- O vacancy in Ti3AlC(001)/m-HfO2(001)/Ti3AlC(001), site in the monoclinic-phase HfO2 film with 4 Hf bonds, 4.3 Å from the electrode's outermost plane at interface 2, 7.5×10¹³ cm⁻²: r²SCAN (remark: one site in one model) shortest distance across the vacancy, Hf-Hf 3.36 Å